Calculated properties

compound & case & theory & remark & result \\
\hline
Ga(NMe2)3 adsorbed on bare β-Ga2O3(010) & adsorbed without dissociation, 0.73/nm² & r²SCAN+rVV10 & the surface is metastable, as it has a lower form; at best metastable, as a reacted form is lower in r2SCAN+rVV10 & shortest bond from adsorbate N to surface Ga 1.98 angstrom; shortest bond from adsorbate Ga to surface O 1.88 angstrom; largest Δd(Ga-N) on adsorption 0.232 angstrom; largest Δd(C-N) on adsorption 0.047 angstrom; largest Δd(C-H) on adsorption 0.011 angstrom \\
SiMe3(NHSiMe3) adsorbed on bare amorphous InGaZnO4 & adsorbed without dissociation, 0.86/nm² & r²SCAN+rVV10 & one small patch, and a learned potential made the glass; a bond of the surface opens & shortest bond from adsorbate N to surface Ga 1.99 angstrom; shortest H···O hydrogen-bond distance (adsorbate N-H donor) 1.85 angstrom; largest Δd(Si-N) on adsorption 0.106 angstrom; largest Δd(N-H) on adsorption 0.042 angstrom; largest Δd(Si-C) on adsorption -0.019 angstrom \\